Computed values

Calculations on Ge5Si3O16 [C2] with G0W0 with spin-orbit coupling yield a computed energy band gap of 7.70 eV.

With DFT (r2SCAN), we obtain for monoclinic MgHf3Mo [C2/m, #12] a magnetic moment of 0.00 μ_B/atom.

With DFT (r2SCAN), we obtain for monoclinic BaSnSb2S6 [C2/c, #15] a ρ of 4.07 g/cm3, an energy relative to competing phases of 38 meV atom⁻¹ and an atomization energy per atom of 3.62 eV/atom.

With r2SCAN+D4, we obtain for trigonal CdSb4Se4 [P-3m1, #164] a ρ of 6.03 g/cm3 and a total density of states (TDOS) at E_F of 0.01 per eV per atom.

Calculations on trigonal Mg3WP4 [P-3, #147] with PET-MAD, harmonic, on a structure that the potential relaxed and DFT didn't yield a frequency of the softest zone-centre optic mode with a machine-learning interatomic potential (negative when imaginary) of 25 cm^-1, a highest Γ-point phonon frequency without LO-TO splitting (machine-learning potential) of 554 cm^-1, a MLIP-predicted frequency of the softest cell-doubling mode (negative for an unstable mode) of 10 cm^-1, a wavenumber of the largest imaginary mode from a machine-learned force field (written as negative, 0 if absent) of 0 cm^-1, a highest phonon wavenumber calculated with a machine-learning force field of 554 cm^-1 and an average vibrational frequency calculated with a machine-learned force field of 248 cm^-1.

With DFT (r2SCAN), we obtain for hexagonal WRe3C4 [P-6m2, #187] a ρ of 16.26 g/cm3, an energy relative to competing phases of 225 meV atom⁻¹, an atomization energy per atom of 7.50 eV/atom and a total density of states (TDOS) at E_F of 0.27 per eV per atom.

With DFT (r2SCAN), we obtain for hexagonal VBN2 [P6_3mc, #186] a ρ of 5.05 g/cm3, an energy relative to competing phases of 423 meV atom⁻¹ and an atomization energy per atom of 6.05 eV/atom.

With r2SCAN+rVV10, we obtain for Mn5CP2 [Pbam] (no spin) a ρ of 7.33 g/cm3, an atomization energy per atom of 4.12 eV/atom and a total density of states (TDOS) at E_F of 0.762 per eV per atom.

With DFT (PBEsol), we obtain for orthorhombic Hf5Nb3 [Immm, #71] a cell volume per atom of 20.0 Å³/atom.

With DFT (r2SCAN), we obtain for the rhombohedral Hf3O(11-20) surface [R-3c, #167] a workfunction of 3.76 eV.

Calculations on monoclinic RuPd3P5 [Pc, #7] with r2SCAN+rVV10 yield an E_f of -0.47 eV/atom.

With DFT (r2SCAN), we obtain for tetragonal CaCl2F8 [P4/mcc, #124] a cell volume per atom of 15.7 Å³/atom.

With DFT (r2SCAN), we obtain for TaIrSn [F-43m] a magnetic moment of 0.00 μ_B/atom.

With DFT (r2SCAN), we obtain for the triclinic Na3AgSn2(OH)2F10(10-1) surface [P1, #1] a surface energy γ of 0.31 J/m².

With r2SCANh, we obtain for rhombohedral PrY3H6 [R-3m, #166] an E_f of -0.69 eV/atom.

With r2SCAN+rVV10, we obtain for ZnRh2SnO6 [P2/c] a cell volume per atom of 11.4 Å³/atom.

With r2SCAN+rVV10, we obtain for hexagonal V2MoSe6 [P6_3/mmc, #194] (remark: the magnetic order is undecided) a magnetic moment of 0.24 μ_B/atom.

With diffusion Monte Carlo on cohesion (with LDA's fixed nodes, against r2SCAN+rVV10), we obtain for BaC2 [P42/mnm] a DMC correction to the cohesive energy of -0.12 eV/atom.

Calculations on monoclinic Al3B2 [P2/m, #10] with DFT (r2SCAN) yield an E_f of 0.00 eV/atom.

Calculations on cubic Th4AuAs3 [Pm-3m, #221] with the RPA on the bulk modulus (on r2SCAN's orbitals) yield a RPA bulk modulus of 110 GPa.

Calculations on tetragonal BeNi4Al6SiO16 [I-42d, #122] with DFT (r2SCAN) yield a magnetic moment of 0.00 μ_B/atom.

Calculations on Cu2Cr2GeO6 [C2/m] with r2SCAN+U yield an E_f of -1.75 eV/atom.

Calculations on rhombohedral Mg5Nb3O12 [R3c, #161] with DFT (PBEsol) yield a magnetic moment of 0.05 μ_B/atom.

Calculations on the (0001) surface of Ba3V2O8 [R-3m] with DFT (r2SCAN) yield a surface energy γ of 0.56 J/m².